surface step CNC(CH₃)NCHO* + O* → CNC(CH₃)NCO* + OH* on the (111) face of iridium by r2SCAN+rVV10//rev-vdW-DF2 (remark: not checked against measurements) -> reaction energy (each species adsorbed separately) 0.06 eV
the reaction TiF4* + AlH2* → AlH2F* + TiF3* on Al-terminated γ-TiAl(110) by r2SCAN+rVV10//rev-vdW-DF2 (remark: this method puts whole depositions too far uphill; a bond is so stretched that an adsorbate may be little more than its pieces; the energy of spin polarization is rev-vdW-DF2's; the slab's lower magnetic state isn't used) -> reaction energy (each species adsorbed separately) 0.47 eV
elementary step MoOI₃* + * → MoOI₂* + I* on Mo(110) by RPBE//rev-vdW-DF2 (remark: this method puts whole depositions too far uphill) -> reaction energy (each species adsorbed separately) -0.32 eV
a-Al₃O₃N, reaction Al-N + H2O → Al-OH + H-N of one molecule with one Al-N bond, at one 1.87 Å bond picked for a low transition state, with the attacked Al bonded to 2 O and 2 N, and the leaving N to 4 Al at angles of 82°, 110° and 156° to the bond by rev-vdW-DF2 on r2SCAN+rVV10 geometries (remark: the same calculation in r2SCAN+rVV10 missed its lab check on reaction energies; a learned potential made the glass; other bonds change too; the search is unsure in glasses with a metal) -> reaction energy (from the free gas and the empty glass, negative if favourable) -0.14 eV
model SiOCH: methylated a-SiO₂, 2.8 Si-CH₃ nm⁻², 1.4 OH nm⁻², reaction O-H* + Ru(acac)3 → O-Ru(acac)2* + Hacac (Ru(acac)3 = tris(acetylacetonato)ruthenium) at a full inhibitor layer of (dimethylamino)trimethylsilane (bound by SiMe3(NMe2) + H* → SiC3H9* + C2H7N; 0.7 per nm²), 1.45 nm² cell by rev-vdW-DF2//r2SCAN+rVV10 (remark: not checked against measurements; one patch of a glass that a learned potential made; the slab may have a lower form) -> reaction energy (from the separated reactants to the adsorbed products) 0.75 eV
elementary step Ti(CH₃)Cl₂* + * → Ti(CH₃)Cl* + Cl* on C54-TiSi₂(111) with Si termination by RPBE//rev-vdW-DF2 (remark: this method puts whole depositions too far uphill; a pose that displaces a surface atom is lower) -> reaction energy (each species adsorbed separately) -0.20 eV
decomposition of adsorbed Rh(CH₂CHCH₂)₂(CH₂CHCH) to adsorbed Rh(CH₂CHCH₂)₂ and adsorbed CH₂CHCH on the Rh(111) surface by r2SCAN+rVV10//rev-vdW-DF2 (remark: this method puts whole depositions too far uphill; the slab's lower magnetic state isn't used) -> reaction energy (each species adsorbed separately) -0.18 eV
organosilicate glass (SiCOH) with CH2 as a quarter of its bridges (modelled as Si32C16O48H32), reaction Si-C + HF → Si-F + H-C of one molecule with one Si-C bond, at one 1.87 Å bond picked for a low product, with the attacked Si bonded to 2 O and 2 C, and the leaving C to 2 H and 2 Si at angles of 107°, 111° and 116° to the bond by rev-vdW-DF2 on r2SCAN+rVV10 geometries (remark: the same calculation in r2SCAN+rVV10 missed its lab check on reaction energies; the glass is a bond-switching model) -> reaction energy (from the free gas and the empty glass, negative if favourable) -1.53 eV
the reaction CH2C(CH)CH2* + O* → CH2C(C)CH2* + OH* on Ru(10-15) by rev-vdW-DF2 (remark: not checked against measurements) -> reaction energy (each species adsorbed separately) -0.37 eV
dissociation of adsorbed SiH₂Br into SiHBr* and H* on Si-terminated TaSi₂(101̄2) by r2SCAN+rVV10//rev-vdW-DF2 (remark: not checked against measurements; the surface itself rearranges) -> reaction energy (each species adsorbed separately) -0.37 eV
the reaction CF3C(O)CC(O)CF(O)O* → CF3C(O)CCO* + OCFO* on Cu(111) by RPBE//rev-vdW-DF2 (remark: not checked against measurements) -> reaction energy (each species adsorbed separately) -2.13 eV
elementary step cyclo[C(CH₂CH₃)(SiH₂)CHCHCHCH]_ads → cyclo[C(CH₂CH₃)(SiH)CHCHCHCH]_ads + H_ads at the Si-terminated NiSi₂(111) surface by rev-vdW-DF2 (remark: not checked against measurements) -> reaction energy (each species adsorbed separately) -0.28 eV
a-HfO₂ (6.7 OH/nm²), reaction O-[C3H9Si]* + Hf(MeCp)2Me(OMe) → O-Hf(MeCp)2(OMe)* + [C3H9Si]Me (Hf(MeCp)2Me(OMe) = methoxo(methyl)bis(methylcyclopentadienyl)hafnium) at a full inhibitor layer of (dimethylamino)trimethylsilane (bound by SiMe3(NMe2) + H* → SiC3H9* + C2H7N; 2.5 per nm²), less one molecule per cell,, 1.19 nm² cell by optB88-vdW//r2SCAN+rVV10 (remark: not checked against measurements; one patch of a glass that a learned potential made) -> reaction energy (from the separated reactants to the adsorbed products) -1.85 eV, reaction energy (from the separated reactants to the separated products) -1.07 eV
organosilicate glass (SiCOH) with one methyl group to each Si (modelled as Si22C22O33H66), reaction Si-CH3 + HCl → Si-Cl + CH4 of one molecule with one Si-CH3 bond, at one 1.84 Å bond picked as typical, with the attacked Si bonded to 3 O and 1 C, and the leaving C to 3 H and 1 Si at angles of 110°, 111° and 112° to the bond by r2SCAN on r2SCAN+rVV10 geometries (remark: the same calculation in r2SCAN+rVV10 missed its lab check on reaction energies; the glass is a bond-switching model) -> reaction energy (from the free gas and the empty glass, with the by-product removed to the gas, negative if favourable) -1.14 eV
a-Al₂O₃ (7.2 OH/nm²), reaction O-H* + Mo(PhEt)2 → O-Mo(PhEt)(PhEt·H)* (Mo(PhEt)2 = bis(ethylbenzene)molybdenum) at a full inhibitor layer of acetylacetone (enol) (bound by Hacac + OH* → C5H7O2* + H2O; 3.6 per nm²), less one molecule per cell,, 1.11 nm² cell by r2SCAN+rVV10 (remark: not checked against measurements; one patch of a glass that a learned potential made; the slab has a lower form) -> reaction energy (from the separated reactants to the adsorbed products) 1.34 eV
reaction Al(CH3CH(CH2)CH3)(MeCp)* → Al(MeCp)* + CH3CH(CH2)CH3* on Al/Sc-terminated Al3Sc(111) by rev-vdW-DF2 (remark: this method puts whole depositions too far uphill) -> reaction energy (each species adsorbed separately) -0.14 eV
a-Si₃N₄ slab terminated by NH₂ (4.3 nm⁻²) and NH (4.3 nm⁻²), reaction N-H* + Si2Cl6 → N-Si(SiCl3)Cl2* + HCl, 1.16 nm² cell by rev-vdW-DF2//r2SCAN+rVV10 (remark: not checked against measurements; its edge-sharing tetrahedra may be unusually reactive; one patch of a glass that a learned potential made; the adsorbed by-product has given its proton to another atom; the slab has a lower form) -> reaction energy (from the separated reactants to the adsorbed products) -1.12 eV, desorption energy of the gaseous product 0.81 eV
the reaction MoO2(NH)Br* + H* → MoO2(NH)* + HBr* on Mo/N-terminated β-Mo2N(001) by r2SCAN+rVV10//rev-vdW-DF2 (remark: this method puts whole depositions too far uphill; the program warned about an electronic state) -> reaction energy (each species adsorbed separately) 2.34 eV
Si(100)-(2×1), with one Cl on each dimer atom, etch step (*Si)SiCl3 → *SiCl + SiCl2(g) (SiCl2 leaving; once the site has reacted with 2 HCl), 1.18 nm² cell by r2SCAN+rVV10 (remark: this method missed its lab check on desorption; includes the strain of a crowded layer) -> reaction energy (to the separated products) 1.40 eV, desorption energy of the gaseous product 0.39 eV
native oxide of molybdenum, modeled as amorphous MoO₃ with 4.1 OH per nm², reaction MoCl5 → MoCl4* + Cl* at a full inhibitor layer of butanethiol (bound by BuSH + OH* → C4H9S* + H2O; 4.1 per nm²), less one molecule per cell,, 1.46 nm² cell by r2SCAN+rVV10 (remark: not checked against measurements; a product has no bond to the surface, and might desorb; a surface atom is drawn up, over an unknown barrier; may be too low, as electrons probably enter the slab's coarsely sampled conduction band; one patch of a glass that a learned potential made) -> reaction energy (from the separated reactants to the adsorbed products) -1.45 eV
CH₃CCH* → CH₃CC* + H* on Al/Rh-terminated RhAl(110) by RPBE//rev-vdW-DF2 (remark: not checked against measurements) -> reaction energy (each species adsorbed separately) 0.51 eV
SiH₃CH₂CHCH₂(ads) → SiH₂CH₂CHCH₂(ads) + H(ads) on Si-terminated IrSi(011) (axes b < a < c) by optB88-vdW//rev-vdW-DF2 (remark: not checked against measurements; a pose with a barely broken bond is lower) -> reaction energy (each species adsorbed separately) -1.27 eV
the reaction SiFI2* → SiFI* + I* on Si-terminated tetragonal MoSi2(112) by r2SCAN+rVV10//rev-vdW-DF2 (remark: not checked against measurements) -> reaction energy (each species adsorbed separately) -0.37 eV
isomerization of cyclic CCHCHCHCHCH(ads) to CHCHCHCHCHC(ads) over N/Ti-terminated TiN (100) by optB88-vdW//rev-vdW-DF2 (remark: not checked against measurements) -> reaction energy (each species adsorbed separately) 1.91 eV